Simulation summary

- O on Se's site in free-standing monolayer SnSe (puckered): HSE (remark: such sites, shapes and spins missed their lab check) total magnetic moment (spin only) in charge state +2 0.0 Bohr magnetons, distance from O to the nearest Sn atom, charge state q = +2 2.13 angstrom, Bader charge on O (q = +2) -1.33 e, total magnetic moment (spin only) in charge state +1 1 Bohr magnetons, distance from O to the nearest Sn atom, charge state q = +1 2.10 angstrom, Bader charge on O (q = +1) -1.33 e
- the reaction CH2C* → CHC* + H* on Ir(211): r²SCAN+rVV10//rev-vdW-DF2 (remark: not checked against measurements) reaction energy E_rxn, non-interacting separate adsorbates -0.75 eV